When Cs3Ti2Cl9 (P63/mmc) is calculated with r2SCAN+rVV10, the net spin moment is 0.0 μ_B/atom.
We ran r2SCAN+U on Cr2FeCl6 (Pnnm) and found that its maximum spin polarization of the current over all directions is 0.0 %, its maximum altermagnetic splitting ΔE_max is 0.00 eV, its mean altermagnetic spin-splitting energy ⟨ΔE⟩ is 0.000 eV and its energy by which the lowest altermagnetic ordering is favored over its best non-AM competitor is -6.9 meV per magnetic atom.